Simulation summary

Crystal, Case, Theory, Remark, Barrier zero-point correction ΔZPE [eV], Frequency prefactor evaluated at 300 °C [s⁻¹]
outward hopping of atomic H at the Mo(100) facet, "H coverage 1.3 nm⁻², lowest-energy subsurface site (depth ≤ 2.15 Å) → lowest-energy adsorption site", rev-vdW-DF2, "this method missed its lab check; rough, as the saddle is mainly a motion of other atoms", -0.09, 1.2e+13